First-principles data

formula & symmetry & system & theory & surface energy [J/m2] \\
\hline
Zr5AgIn4 & P4/mmm & (110) surface, 8.8 Å film & DFT (r2SCAN) & 1.4 \\
Mg3Pd2Ag3(10-10) slab & P-62m, No. 189 & thickness t = 6.3 Å & DFT (r2SCAN) & 1.3 \\